AgIn3Sb2Te2 (No. 5) was studied in r2SCAN+rVV10, where its computed electronic band gap equals 0.24 eV.

C16H12N2ClF (P-1) was studied in HSE06+D3, where its computed electronic band gap equals 2.72 eV.

Within HSE06, rock-salt BaS (Fm-3m) is found to have a computed electronic band gap of 3.12 eV. In the lab, BaS (Fm-3m) shows a band gap of 3.78 eV.

MnFeAl4 (P4/mmm) was studied in r²SCAN, where its computed electronic band gap equals 0.00 eV.

Within HSE06, Mg2SSe (No. 115) is found to have a computed electronic band gap of 3.83 eV.

CuAlTe2 (I-42d) was studied in HSEsol, where its computed electronic band gap equals 2.24 eV. In experiments on it, the band gap is 2.06 eV (approximate).

Within HSE06 with spin-orbit coupling, BiLaSn (No. 63) is found to have a computed electronic band gap of 0.00 eV.

Ba2HIO (No. 67) was studied in HSE06, where its computed electronic band gap equals 4.32 eV.

Within r²SCAN, Al5La (No. 191) is found to have a computed electronic band gap of 0.00 eV.

Within HSE06, GeS4Se4V4 (No. 216) is found to have a computed electronic band gap of 0.74 eV.

chalcopyrite magnesium germanium diarsenide was studied in an optimally tuned hybrid with spin-orbit coupling, where its computed electronic band gap equals 1.56 eV.

AsCaNSr2 (No. 74) was studied in r2SCAN+rVV10, where its computed electronic band gap equals 0.69 eV.